Task: estimate the transition-state theory on HSE06-D3(BJ)//r2SCAN+rVV10 result for the reaction Ru(tmm)(CO)3 → Ru(tmm)(CO)2* + CO (Ru(tmm)(CO)3 = tricarbonyl(trimethylenemethane)ruthenium) at a full inhibitor layer of pivalic acid (bound by tBuCOOH + OH* → C5H9O2* + H2O; 2.8 per nm²) on a-SiO2 with a surface OH coverage of 4.1 per nm² (1.45 nm² supercell, gas pressure 10 Pa) (remark: not checked against measurements; one patch of a glass that a learned potential made; the slab has a lower form; with estimated vibrations).
Answer: log10 of the rate constant of the reaction from the adsorbed state in s⁻¹ (250 °C) -13.7

Q: What does transition-state theory on HSE06-D3(BJ)//r2SCAN+rVV10 give for the reaction N-H* + RuO4 → N-RuO3(OH)* on a-Si3N4 with 4.3 F/nm² and 4.3 NH/nm² (1.16 nm² supercell, gas pressure 10 Pa) (remark: r2SCAN+rVV10 missed its lab check on sticking probabilities; a lower path may exist; its edge-sharing tetrahedra may be unusually reactive; one patch of a glass that a learned potential made; the slab has a lower form; with estimated vibrations)?
A: The log10 of the rate constant of the reaction from the adsorbed state in s⁻¹ (250 °C) is -9.0.

Task: estimate the transition-state theory on rev-vdW-DF2//r2SCAN+rVV10 result for the reaction [C6H6N]* + MoO2Cl2 → Cl* + [C6H6N]MoO2Cl at a full inhibitor layer of aniline (bound by aniline + OH* → C6H6N* + H2O; 4.2 per nm²) on a-HfO2 with a surface OH coverage of 6.7 per nm² (1.19 nm² supercell, gas pressure 10 Pa) (remark: not checked against measurements; an unconfirmed saddle; one patch of a glass that a learned potential made; with estimated vibrations).
Answer: log10 of the rate constant of the reaction from the adsorbed state in s⁻¹ (400 °C) 4.7